Simulation summary

When the gas-phase dissociative electron attachment e⁻ + BuPO3H2 → CH3CH2CH2CH2PO2OH⁻ + H (parent molecule: butylphosphonic acid) is calculated with B2GP-PLYP-D3(BJ)//ωB97X-D3(BJ) (remark: not checked against measurements), the thermodynamic energy threshold E_thr at 0 K is 0.77 eV. We ran B2GP-PLYP-D3(BJ)//ωB97X-D3(BJ) on the gas-phase dissociative electron attachment e⁻ + Fe(acac)2 → Fe(acac)⁻ + acac (acac: acetylacetonato) (remark: not checked against measurements) and found that its thermodynamic energy threshold E_thr at 0 K is 4.50 eV.